PBEsol ΔSCF on r2SCAN+rVV10 geometries predicts that a W atom (in F5W; bonded to 5 F, and to O of the surface) of the adsorbed product of the step O-H* + WF6 → O-WF5* + HF on hydroxylated α-quartz SiO2(10-10) with 7.6 vicinal silanol groups per nm² (coverage 0.76 per nm²) (remark: not checked against measurements; the product may have lower forms; less sure, as electrons probably drifted into a level that the hole pulls down; less sure for a transition metal in a compound) has a W 4f7/2 CLS relative to W coordinated to 6 F in an isolated WF6 molecule of -1.86 eV.

PBEsol ΔSCF on r2SCAN+rVV10 geometries predicts that a W atom (bonded to 6 F, and to Al of the surface) of intact adsorbed WF6 on clean Al(111) (coverage 0.91 per nm²) (remark: not checked against measurements; partly dissociated, with a bond stretched by over 18%; at best metastable, as a reacted form is lower; about the mean of a spin-split line; less sure for a transition metal in a compound) has an E_B(W 4f7/2) + Φ(adsorbate-free surface) − E_B(W 4f7/2 of W bonded to 6 F in gas-phase WF6) of -7.80 eV.

RPBE ΔSCF on r2SCAN+rVV10 geometries gives a W atom (bonded to O and 4 Cl, and to Ni of the surface) of intact adsorbed WOCl4 on bare NiAl(110) (coverage 1.08 per nm²) (remark: not checked against measurements; partly dissociated, with a bond stretched by over 18%; less sure for a transition metal in a compound) a work-function-corrected W 4f7/2 binding-energy shift (φ of the adsorbate-free surface added) relative to W coordinated by O and 4 Cl in the free WOCl4 molecule of -5.04 eV.

HSE06 ΔSCF on r2SCAN+rVV10 geometries gives a W atom (in Cl3W; bonded to 3 Cl, and to 3 O of the surface) of the adsorbed product of the step O-H* + O-WCl4* → (O)2WCl3* + HCl (earlier: WCl5 binds at O-H and loses Cl as HCl) on hydroxylated α-Al2O3(0001), with 15.3 bridging OH per nm² (coverage 0.73 per nm²) (remark: not checked against measurements; the product may have lower forms; less sure, as electrons probably drifted into a level that the hole pulls down; about the mean of a spin-split line; less sure for a transition metal in a compound) a W 4f7/2 CLS relative to W coordinated to 6 F in an isolated WF6 molecule of -7.57 eV.

RPBE ΔSCF on r2SCAN+rVV10 geometries predicts that a W atom (bonded to 6 F, and to N and Ta of the surface) of intact adsorbed WF6 on bare cubic TaN(100), distorted (coverage 0.65 per nm²) (remark: not checked against measurements; the thin slab distorts; the surface is metastable, as it has a lower form; a lower magnetic state wasn't used; the slab is probably too thin, so it may be 0.4 eV off; a bond of the surface opens; less sure for a transition metal in a compound) has an E_B(W 4f7/2) + Φ(adsorbate-free surface) − E_B(W 4f7/2 of W bonded to 6 F in gas-phase WF6) of -8.62 eV.